DFT results

[LDA] ZrPbO4 (space group Cmmm): orientationally averaged effective hole mass (harmonic average) = 1.780 m_0
[HSE06] MnGeF₆ (space group P1̄) (remark: doubtful): orientationally averaged effective hole mass (harmonic average) = 2.785 m_0
[HSE06] CdHe2SnF6 (space group Fm-3m) (remark: doubtful): orientationally averaged effective hole mass (harmonic average) = 0.954 m_0
[r2SCAN] La₃LuN₂Se₂F₂ (space group Cm): orientationally averaged effective hole mass (harmonic average) = 2.258 m_0, frequency of the highest optical mode at Γ in the computed cell = 534.0 cm⁻¹, formation energy referenced to the C2/m phases of La₂NSeF and Lu₂NSeF = 54.22 meV per atom
[r2SCAN] La₂Al₂SeS₃ (space group Pm) (remark: doubtful): orientationally averaged effective hole mass (harmonic average) = 0.931 m_0
[r2SCAN] Mg₂CdZn₂Se₅ (space group Imm2): orientationally averaged effective hole mass (harmonic average) = 0.456 m_0
[LDA] K3La3S3TeSe2 (space group Cm): orientationally averaged effective hole mass (harmonic average) = 0.626 m_0
[TASK] ZrGe2C3 (space group Imm2): orientationally averaged effective hole mass (harmonic average) = 0.579 m_0
[OFR2] Li₂InGaTe₄ (space group I4̄2m): orientationally averaged effective hole mass (harmonic average) = 0.361 m_0
[r2SCAN] MgHgZn₂Se₄ (space group P3m1): orientationally averaged effective hole mass (harmonic average) = 0.307 m_0
[LDA] CdI₂Cl (space group C2): orientationally averaged effective hole mass (harmonic average) = 0.735 m_0, Voigt–Reuss–Hill shear modulus = 3.43 GPa, E_VRH = 9.38 GPa, frequency of the highest optical mode at Γ in the computed cell = 239.7 cm⁻¹, ν_VRH = 0.366, polycrystalline longitudinal sound velocity = 1.865 km/s
[r2SCAN+D3(BJ)] Y2LuF3Br6 (space group C2/m): orientationally averaged effective hole mass (harmonic average) = 1.794 m_0, frequency of the highest optical mode at Γ in the computed cell = 515.0 cm⁻¹, formation energy referenced to the Immm phases of YFBr₂ and LuFBr₂ = 0.087 meV per atom